HSE06 gives chalcopyrite CuBSe2 (I-42d) a median optical transition energy of 6.306 eV.

HSE06 gives Cs$_6$TeSe$_5$ (P31m) a median optical transition energy of 7.011 eV.

RS-DDH predicts that BaHgO$_2$ (R$\bar{3}$m) has a median optical transition energy of 9.246 eV.

HSE06+BSE predicts that KO (Cmce) has a median optical transition energy of 8.211 eV.

r²SCAN gives AgScS$_2$ (I$\bar{4}$2d) a median optical transition energy of 4.945 eV.

r²SCAN predicts that K2TaNbO6 (R3m) (2 + 2 superlattice) has a median optical transition energy of 6.446 eV.

mTASK predicts that BaCdBiH (P4/nmm) has a median optical transition energy of 3.973 eV.

TASK predicts that CaBiSbO$_4$ (Cm) (1 + 1 superlattice) has a median optical transition energy of 7.897 eV.

r²SCAN predicts that BaZnO$_2$ (R$\bar{3}$m) has a median optical transition energy of 8.009 eV.

GW (G0W0 from HSE06) predicts that PbSeS (P21212) (2 + 2 superlattice) has a median optical transition energy of 4.369 eV.

r²SCAN predicts that MgZnC (P4/mmm) (4 + 4 superlattice) has a median optical transition energy of 4.626 eV.

mBJ gives SrMgPF (P4/nmm) a median optical transition energy of 5.601 eV.

r²SCAN predicts that SrCaTi$_2$O$_6$ (P4/mmm) (1 + 1 superlattice) has a median optical transition energy of 6.308 eV.

HSE06 gives Y$_2$C$_3$N$_6$ (C2/m) a median optical transition energy of 8.247 eV.

r²SCAN+rVV10 gives Ga$_2$SSe$_2$ (I4$_1$md) a median optical transition energy of 5.957 eV.

HSE06 gives CsRbC$_2$N$_2$ (Pc) (2 + 2 superlattice) a median optical transition energy of 12.34 eV.

evGW0@PBEsol gives CuBSeS (I2$_1$2$_1$2$_1$) (1 + 1 superlattice) a median optical transition energy of 6.008 eV.

HSE06 gives Be$_4$IrAl (F$\bar{4}$3m) a median optical transition energy of 4.667 eV.

PBEsol predicts that Pb3SnSe2Te2 (Cm) has a median optical transition energy of 1.913 eV.

HSE06 predicts that CaZnP (C2/m) has a median optical transition energy of 4.286 eV.

mBJ predicts that KInO$_2$ (P6$_3$/mmc) has a median optical transition energy of 10.85 eV.

RS-DDH predicts that Ca$_2$PN$_3$ (Cmc2$_1$) has a median optical transition energy of 9.851 eV.

PBEsol+D3(BJ) predicts that AlAs (P4$_2$/mnm) has a median optical transition energy of 4.306 eV.

GW (G0W0 from r²SCAN) predicts that Mg$_2$SnGeO$_6$ (C2/m) (1 + 1 superlattice) has a median optical transition energy of 12.37 eV.

PBEsol predicts that Ba$_2$CPNIBr (Pm) (2 + 2 superlattice) has a median optical transition energy of 6.035 eV.

r²SCAN+D3(BJ) predicts that GeSe$_2$ (P4$_2$/nmc) has a median optical transition energy of 5.007 eV.

EV93 predicts that KNaNb2O6 (P4mm) (1 + 1 superlattice) has a median optical transition energy of 5.618 eV.

mBJ gives Mg$_3$ZnSe$_2$S$_2$ (Pm) (2 + 2 superlattice) a median optical transition energy of 7.657 eV.

r²SCAN+rVV10 predicts that Ge$_2$SeTe (Pm) has a median optical transition energy of 2.742 eV.

PBEsol predicts that LaAgO$_3$ (Ama2) has a median optical transition energy of 3.836 eV.

r²SCAN gives RbO (Cmce) a median optical transition energy of 10.54 eV.

HSE06+D3(BJ) gives HfZrSn$_2$S$_8$ (P2/m) (1 + 1 superlattice) a median optical transition energy of 5.991 eV.